Simulation summary

formula; case; method; remark; surface segregation energy from a substitutional site in bulk Ru, solute at its most stable site on either fracture surface (negative if bound) [eV]
Mg at the Σ7 (0001) twist grain boundary in hcp Ru; 1.33 nm² per solute atom; r²SCAN; not checked against measurements; -1.80